crystal; symmetry; case; theory; magnetic moment per atom [μB/atom]
hexagonal FeSe; -; biaxial ε∥ = +0.75%, (0001) plane; GGA-PBE; 1.18
CsSrFe₄As₄; C2/m, monoclinic; -; GGA-PBE; 0.18
MnFePd₆; Fm3̄m, cubic; in the MnFeNi₆ lattice; LDA; 0.92
Mn₂BiSb₃O₈; Ama2, orthorhombic; -; r²SCAN; 0.00